Calculated properties

Formula	System	Method	Remark	Ground-state q_Bader(Al) [e]	net Bader charge of the core-ionized aluminum atom, core-hole charge included [e]
pristine (0001) facet of α-phase Al₂O₃	surface Al atom (bonded to 6 O; 0.6 Å below the adsorbate-free surface's top heavy atom) beside intact adsorbed AlEt3, surface coverage 0.73 nm⁻²	r2SCAN on r2SCAN+rVV10 geometries	at best metastable, as a reacted form is lower	2.48	2.90